{"compound": "bare Ru(0001) slab", "system": "reaction Ru(tmm)(CO)3 → C7H5O3Ru* + H* (by C-H scission; Ru(tmm)(CO)3 = tricarbonyl(trimethylenemethane)ruthenium) at a full inhibitor layer of ethanol (bound by EtOH → C2H5O* + ½ H2; 5.7 per nm²), simulation cell cross-section 1.57 nm²", "method": "optB88-vdW//r²SCAN+rVV10", "remark": "not checked against measurements; the inhibitors move aside, over an unknown barrier", "energy change of reaction from isolated reactants to adsorbed products [eV]": 0.33}
{"compound": "Ni(PF3)(ads) → Ni(ads) + PF3(ads) on NiSi(111) with mixed Ni/Si termination", "method": "rev-vdW-DF2", "remark": "this method puts whole depositions too far uphill", "reaction energy at infinite separation of the adsorbed species [eV]": 0.82}
{"compound": "surface reaction cyclo[CH2CH2CH2CH2CH](ads) → cyclo[CH2CH2CH2CHCH](ads) + H(ads) on TiN(100) with mixed N/Ti termination", "method": "optB88-vdW//rev-vdW-DF2", "remark": "not checked against measurements", "reaction energy at infinite separation of the adsorbed species [eV]": 0.59}
{"compound": "Re(0001) with 3.8 Cl/nm² on the terrace", "system": "etch step *ReCl3 + *Cl → ReCl4(g) (the Re is an adatom, and takes Cl from the terrace), 1.05 nm^2 surface supercell", "method": "r²SCAN+rVV10", "remark": "not checked against measurements; the path was followed in a higher electronic state", "energy change of the surface reaction up to the adsorbed products, without desorption [eV]": 0.43}
{"compound": "Langmuir–Hinshelwood step MoF5* + BH2* → MoF4* + BH2F* on Mo(110)", "method": "rev-vdW-DF2", "remark": "this method puts whole depositions too far uphill", "reaction energy at infinite separation of the adsorbed species [eV]": -0.36}
{"compound": "hydrogenated amorphous silicon nitride (a-SiN:H, 20 at.% H, Si44N62H26 supercell)", "system": "reaction Si-N + HBr → Si-Br + H-N of one molecule with one Si-N bond, at one 1.74 Å bond chosen for a low-lying TS, where the attacked Si has 4 N neighbors and the leaving N has 1 H and 2 Si, at 115° and 124° to the bond", "method": "r²SCAN on r²SCAN+rVV10 geometries", "remark": "the same calculation in r2SCAN+rVV10 missed its lab check on reaction energies; the glass is a bond-switching model; the molecule falls apart with no barrier; the attacked bond doesn't fully break; includes a lasting rearrangement of the glass", "energy of the product minus that of the free molecule plus the empty glass [eV]": -0.14}
{"compound": "dissociation of adsorbed HCOOH into adsorbed HCOO and H on CO-precovered Rh(111) (9.9 CO per nm²)", "system": "cell cross-section 1.01 nm^2", "method": "optB88-vdW//rev-vdW-DF2", "remark": "not checked against measurements", "reaction energy at infinite separation of the adsorbed species [eV]": 0.29}
{"compound": "H loss from cyclo[CCH2CH2CHCCH2CH2CH]* to the surface, giving cyclo[CCH2CH2CHCCHCH2CH]* + H*, on Ir(111)", "method": "r²SCAN+rVV10//rev-vdW-DF2", "remark": "not checked against measurements", "reaction energy at infinite separation of the adsorbed species [eV]": -0.43}